{"formula": "Ca₂ScTaO₆", "sg": "I4/m", "xc": "MACE-MPA-0 (machine-learned potential)", "lowest zone-center optical phonon frequency (negative if imaginary) [1/cm]": -152.8}